DFT results

PbSnSTe in R3m, neutral Te vacancy, 28-atom cell, from the pure elements
functional: DFT (r2SCAN)
remark: doubtful: it includes the strain energy of another functional's geometry
E_form: 1.4 eV

ordered Mg₀.₂₅Zn₀.₇₅O in Amm2, orthorhombic, neutral zinc vacancy (VZn) (site 1 of 2), pure-element reservoirs, 32-atom supercell
functional: DFT (PBEsol)
E_form: 5.8 eV